Simulation summary

Compound, Space group, Case, Functional, Remark, Result, experiment
Co5V4Sb5, "I-4, #82", -, HSE06, -, computed band gap 1.34 eV, -
Sn4Ge2Se3Te3, "P2/m, #10", -, PET-MAD-S 1.6 (machine-learned potential), -, Voigt–Reuss–Hill shear modulus 26.73 GPa; isotropic Young's modulus in the Voigt–Reuss–Hill (VRH) scheme 67.02 GPa; ν_VRH 0.254; longitudinal sound speed in the polycrystalline material 3.639 km s⁻¹; polycrystalline transverse sound velocity 2.090 km s⁻¹; elastic Debye temperature θ_D 227.5 K, -
InPbAsSe, "R3m, #160", -, HSE06, -, computed band gap 0.82 eV, -
Al4CuCo3, "P4/mmm, #123", "ε_[100] = -1.2%, uniaxial", PBEsol, -, electronic DOS in a window of about ±0.2 eV centered on the Fermi energy 0.385 states/eV per atom; E(ε) − E(0) 1.201 meV/atom; axial stress under uniaxial loading (tensile positive) -2.680 GPa, -
MnRb2F5, "P4/mmm, #123", -, PBEsol, -, V/N 18.6 Å³/atom, -
wurtz-kesterite ZnAg2SiS4, -, "ε_[001] = +0.5%, uniaxial", PBEsol+D3, -, computed band gap 1.85 eV, unstrained ZnAg2SiS4 (Pc): optical gap = 3.28 eV
ordered Cd0.5Zn0.5Te, "R3m, #160", (0001)-plane biaxial strain: -1%, PBEsol, without LO-TO splitting, ω_max(Γ) 179 cm-1, -
SbF3, "P63/mmc, #194", -, HSE06+BSE, -, median photon energy of the optical transitions 6.287 eV, -